According to r2SCAN+rVV10, Pr4As3 (I-43d) has a real part ε_1 of the complex permittivity for 633 nm light of 4.1 and an Im(ε) at 633 nm of 10.

At the r2SCAN+rVV10 level, C8H12CuN6O4 (P-1) shows a J_s of 0.040 T.

At the r2SCAN+rVV10 level, C10H10N2O8 (P-1) shows an average QTAIM atomic volume of C of 7.8 Å3, an average QTAIM atomic volume of H of 2.5 Å3, an average QTAIM atomic volume of O of 16.9 Å3 and an average QTAIM atomic volume of N of 12.9 Å3.

According to r2SCAN+rVV10, Ag2AuSnTe4 (I-42m) has a 400–700 nm absorption cross section per volume of a sphere in water in the small-particle limit of 12 μm²/μm³ and a 700–1350 nm absorption cross section per volume of a sphere in water in the small-particle limit of 11 μm²/μm³.

According to r2SCAN+rVV10, Rb2TaCl6 (I4/mmm) has a largest sphere-integrated spin magnetic moment of 0.53 μB.

According to DFT-r2SCAN, Ca2Pt4SnSb3 (P-4m2) has a shortest Pt–Sb distance of 2.59 Å, a shortest Pt–Sn distance of 2.68 Å and a shortest Ca–Pt distance of 3.40 Å.

According to DFT-r2SCAN, Co5PdS8 (F-43m) has a number of electrons in occupied 3d states per Co atom of 7.6, a cobalt 3d band centre (filled states only, Fermi level at zero) of -2.07 eV, a number of electrons in occupied 4d states per Pd atom of 9.0, a palladium 4d band centre (filled states only, Fermi level at zero) of -3.06 eV, a number of electrons in occupied 3p states per S atom of 4.5 and a sulfur 3p band centre (filled states only, Fermi level at zero) of -4.25 eV.

According to DFT-r2SCAN, Ag2TiI6O18 (R-3) has a ratio of bulk modulus to shear modulus of 2.17, a longitudinal wave velocity of 3.22 km s⁻¹, a transverse wave speed c_T of 1.72 km s⁻¹, an average acoustic velocity of 1.92 km s⁻¹, a Debye temperature θ_D of 235 K and a κ_ph,min of 0.63 W m-1 K-1.